## Cu2 Ni3(110) surface [No. 139], 7.0 Å slab
EAM (force field) results
E$_{surf}$: 2.80 J m-2

## Hg1 S2 Zn1(11$\bar{2}$0) surface [No. 156], 5.9 Å slab
GGA-PBEsol results
E$_{surf}$: 0.30 J m-2